First-principles data

MACE-MPA-0 (machine-learned potential) run on Sc4CuSeS2 (space group P2/m) finished: bulk modulus = 87 GPa
PET-MAD-S 1.6 (machine-learned potential) run on Ba2SrAg3In9 (space group Fmm2) finished: bulk modulus = 46 GPa